First-principles data

With B2GP-PLYP-D3(BJ)//ωB97X-D3(BJ), we obtain for the reaction WSCl(g) + e⁻ → WS⁺(g) + Cl⁻(g) + e⁻ (remark: not checked against measurements; spin-contaminated) a thermochemical onset at 0 K of 8.70 eV. With ωB97M-V//ωB97X-D3(BJ), we obtain for the gas-phase dissociative electron attachment e⁻ + Ti(OMe)3(SMe) → Ti(OMe)3⁻ + SMe (remark: not checked against measurements) a thermochemical onset at 0 K of 2.65 eV. With B2GP-PLYP-D3(BJ)//ωB97X-D3(BJ), we obtain for the gas-phase dissociative electron attachment e⁻ + Ga(Me-amd) → Ga + Me-amd⁻ (Me-amd: N,N'-dimethylacetamidinato) (remark: not checked against measurements) a thermochemical onset at 0 K of 2.05 eV. With CCSD(T)//ωB97X-D3(BJ), we obtain for dissociative electron capture by gaseous H2Se to give SeH⁻ and atomic hydrogen (remark: not checked against measurements) a thermochemical onset at 0 K of 1.17 eV.